Computed values

Compound	System	Theory	Result
ZB AlN containing 4.17% lithium and 4.17% phosphorus (cation basis)	zero stress, one Al44Li2P2N48 special quasirandom structure (SQS)	r2SCAN+rVV10	ECN of Al 3.9; average first-shell bond length of Al 1.884 angstrom; ECN of P 3.9; average first-shell bond length of P 1.682 angstrom; ECN of Li 3.8; average first-shell bond length of Li 1.998 angstrom
ZB AlN containing 16.7% zinc and 16.7% germanium (cation basis)	zero stress, one Al32Zn8Ge8N48 special quasirandom structure (SQS)	r2SCAN+rVV10	ECN of Al 3.9; average first-shell bond length of Al 1.886 angstrom; ECN of Ge 4.0; average first-shell bond length of Ge 1.873 angstrom; ECN of Zn 3.9; average first-shell bond length of Zn 2.013 angstrom